Computed values

* Al5InSb6 (P31m), (10-10) surface, 19.6 Å film: PBE+D4 electron affinity χ 3.88 eV